Computed values

Crystal & System & Functional & Remark & Quadrupole coupling C_Q of ¹⁷O [MHz] \\
\hline
low-density amorphous InGaZnO4 (5.24 g/cm³) & O atom (bonded to 2 In, 1 Ga and 1 Zn at 1.88 to 2.32 Å), non-defective cell, melt-quench realization 3 & LAK on r2SCAN geometries & such values missed their lab check; a learned potential made the glass & -2.85 \\